{"formula": "Sr3Sc2O7 (strontium scandium oxide)", "sg": "I4/mmm", "xc": "GGA-PBEsol", "second-order elastic constant C33 [GPa]": 222.6, "second-order elastic constant C44 [GPa]": 33.53, "Poisson's ratio from the Hill-averaged bulk and shear moduli": 0.306, "longitudinal wave velocity of the polycrystalline aggregate [km s⁻¹]": 6.359, "polycrystalline transverse sound velocity [km s⁻¹]": 3.362, "Θ_D (elastic) [K]": 462.0}
{"formula": "TiNb2RuN4", "sg": "P-3m1", "xc": "GGA-PBEsol", "second-order elastic constant C33 [GPa]": 717.0, "second-order elastic constant C44 [GPa]": 173.8, "Poisson's ratio from the Hill-averaged bulk and shear moduli": 0.274, "longitudinal wave velocity of the polycrystalline aggregate [km s⁻¹]": 8.270, "polycrystalline transverse sound velocity [km s⁻¹]": 4.612, "Θ_D (elastic) [K]": 706.3}
{"formula": "ordered ScTe0.5S0.5", "sg": "P6_3/mmc", "xc": "HSE", "second-order elastic constant C33 [GPa]": 164.1, "second-order elastic constant C44 [GPa]": 74.05, "Poisson's ratio from the Hill-averaged bulk and shear moduli": 0.261, "longitudinal wave velocity of the polycrystalline aggregate [km s⁻¹]": 5.595, "polycrystalline transverse sound velocity [km s⁻¹]": 3.180, "Θ_D (elastic) [K]": 383.1}
{"formula": "Hf3SSe4Te", "sg": "P3m1", "xc": "HSE06+D3(BJ)", "second-order elastic constant C33 [GPa]": 58.75, "second-order elastic constant C44 [GPa]": 18.40, "Poisson's ratio from the Hill-averaged bulk and shear moduli": 0.201}